First-principles data

formula & case & theory & result \\
\hline
the intermediate in the aqueous cleavage of the Si-N bond of Si(OH)3-N(CH3)2 (a cluster model of SiCN) by HF with H3O⁺ & 3 further explicit waters, etchant at 1 mol/L, its parts already together, associative path; at this point: adduct & B3LYP-D4/C-PCM & Si-N bond distance (bond to the leaving group) 1.985 Å; length of the new Si-F bond 1.709 Å; ∠(new ligand–central atom–leaving group) 179 ° \\
transition state 1 of the aqueous Si(NH2)3-N(SiH3)2 + H3PO4 reaction (Si-N cleavage, silicon nitride cluster model) & 3 further explicit waters, etchant at 1 mol/L, associative path; at this point: Si-O forms & B3LYP-D4/C-PCM & Si-N bond distance (bond to the leaving group) 1.720 Å; imaginary frequency magnitude 40 cm⁻¹; d(Si–O) of the forming bond 2.715 Å; attack angle relative to the bond to the leaving group 85 ° \\
second TS of aqueous Si–N bond scission by the HF/H3O⁺ pair in Si(NH2)3-N(CH3)SiH3 (a molecular model of SiCN) & 3 further explicit waters, etchant at 1 mol/L, its parts already together, associative path; at this point: Si-O forms & B3LYP-D4/C-PCM & Si-N bond distance (bond to the leaving group) 1.747 Å; imaginary frequency magnitude 90 cm⁻¹; d(Si–O) of the forming bond 2.529 Å; attack angle relative to the bond to the leaving group 168 ° \\
transition state of the second step of aqueous silicon–nitrogen bond cleavage by H2SO4 in the silicon nitride model compound Si(NH2)3–N(SiH3)2 & 3 further explicit waters, etchant at 1 mol/L, its parts already together, associative path; at this point: H transfer & B3LYP-D4/C-PCM & Si-N bond distance (bond to the leaving group) 1.740 Å; imaginary frequency magnitude 723 cm⁻¹ \\
fourth transition state in the aqueous cleavage of the Si-N bond of Si(NH2)2(OH)-NHSiH3 (a cluster model of silicon nitride) by F⁻ with NH4⁺ & 3 further explicit waters, etchant at 1 mol/L, its parts already together, associative path; at this point: H transfer & B3LYP-D4/C-PCM & Si-N bond distance (bond to the leaving group) 1.841 Å; imaginary frequency magnitude 964 cm⁻¹ \\
first intermediate in the aqueous cleavage of the Si-N bond of Si(NHSiH3)2F-NHSiH3 (a cluster model of silicon nitride) by H2O2 (keeping its O-O bond) & 3 further explicit waters, etchant at 1 mol/L, associative path; at this point: adduct & B3LYP-D4/C-PCM & Si-N bond distance (bond to the leaving group) 1.786 Å; length of the new Si-O bond 1.832 Å; ∠(new ligand–central atom–leaving group) 92 ° \\
transition state of the second step of aqueous silicon–nitrogen bond cleavage by H2F3⁻ in the silicon nitride model compound Si(NHSiH3)2(OH)–NHSiH3 & 3 further explicit waters, etchant at 1 mol/L, associative path; at this point: Si-N breaks & B3LYP-D4/C-PCM & Si-N bond distance (bond to the leaving group) 2.436 Å; imaginary frequency magnitude 134 cm⁻¹ \\
the third transition state in the aqueous cleavage of the Si-N bond of SiF3-N(SiH3)2 (a cluster model of silicon nitride) by H2SO4 & 3 further explicit waters, etchant at 1 mol/L, its parts already together, associative path; at this point: H transfer & B3LYP-D4/C-PCM & Si-N bond distance (bond to the leaving group) 1.855 Å; imaginary frequency magnitude 348 cm⁻¹ \\